Calculations on orthorhombic Ta2Cr3Si (Cmcm, orthorhombic) (NM calculation) with DFT-r2SCAN yield a density ρ of 11.11 g/cm³, an energy of cohesion of 5.43 eV/atom and a density of states at the Fermi level of 0.382 per eV per atom.
With DFT-r2SCAN, we obtain for cubic BaZrO3 (Pm-3m) a density ρ of 6.18 g/cm³, an E_hull (compound itself excluded from the hull) of -52 meV per atom and an energy of cohesion of 6.85 eV/atom. Experimentally, it has a density of 6.26 g/cm³ (cubic, theoretical (X-ray) density).
Calculations on monoclinic CaPdSi (P2_1/c, monoclinic) with DFT-r2SCAN yield a density ρ of 4.93 g/cm³, an E_hull (compound itself excluded from the hull) of 7 meV per atom, an energy of cohesion of 4.44 eV/atom and a density of states at the Fermi level of 0.37 per eV per atom.
With DFT-r2SCAN, we obtain for monoclinic GaAlSe3 (Cc, monoclinic) a density ρ of 4.39 g/cm³, an E_hull (compound itself excluded from the hull) of 3 meV per atom and an energy of cohesion of 3.65 eV/atom.
With r2SCAN+rVV10, we obtain for monoclinic BiHgO2Cl (P2_1/m, monoclinic) a density ρ of 8.22 g/cm³, an E_hull (compound itself excluded from the hull) of 36 meV per atom and an energy of cohesion of 3.08 eV/atom.
Calculations on monoclinic YGeTe3 (C2/m, monoclinic) with r2SCAN+rVV10 yield a density ρ of 5.71 g/cm³, an E_hull (compound itself excluded from the hull) of 117 meV per atom, an energy of cohesion of 3.94 eV/atom and a density of states at the Fermi level of 0.34 per eV per atom.
Calculations on rhombohedral Zn2MnGeO6 (R3, rhombohedral) with r2SCAN+U yield a density ρ of 5.99 g/cm³ and an E_hull (compound itself excluded from the hull) of 15 meV per atom.
Calculations on BiPd2Te3 (P-3m1) with r2SCAN+rVV10 yield a density ρ of 8.87 g/cm³, an E_hull (compound itself excluded from the hull) of 22 meV per atom, an energy of cohesion of 3.49 eV/atom and a density of states at the Fermi level of 0.51 per eV per atom.
Calculations on Zr2O (P312) with DFT-r2SCAN yield a density ρ of 6.86 g/cm³, an E_hull (compound itself excluded from the hull) of 28 meV per atom, an energy of cohesion of 6.70 eV/atom and a density of states at the Fermi level of 0.39 per eV per atom.
With DFT-r2SCAN, we obtain for orthorhombic Ca3Bi2O (Pbam, orthorhombic) a density ρ of 5.61 g/cm³, an E_hull (compound itself excluded from the hull) of 73 meV per atom, an energy of cohesion of 3.91 eV/atom and a density of states at the Fermi level of 0.14 per eV per atom.
With r2SCAN+U, we obtain for Sr2MnZrO6 (Fm-3m) a density ρ of 5.58 g/cm³.
With DFT-PBEsol, we obtain for monoclinic Nb2PdSe6 (C2/m, monoclinic) a density ρ of 6.53 g/cm³, an E_hull (compound itself excluded from the hull) of -2 meV per atom and a density of states at the Fermi level of 0.21 per eV per atom.